DFT results

When BiAu2Dy5 (I4/mcm, no. 140) is calculated with r²SCAN, the modulus of elasticity in shear is 26.5 GPa, the elastic modulus is 70.2 GPa, the Poisson's ratio is 0.33, the calculated density is 11 g/cc, the bulk modulus under hydrostatic loading is 67.2 GPa and the AU is 0.68.

We ran r²SCAN on AgBS2O8 (P4/ncc) and found that its electron effective mass mn* (density of states) is 0.70 m_0, its conduction-band effective DOS at 300 K is 1.5e+19 cm⁻³, its CB1–CB2 separation is 1.03 eV, its effective hole mass is 12 m_0, its DOS effective mass m*_DOS (holes) is 23 m_0 and its valence band effective density of states Nv at 300 K is 2.8e+21 cm⁻³.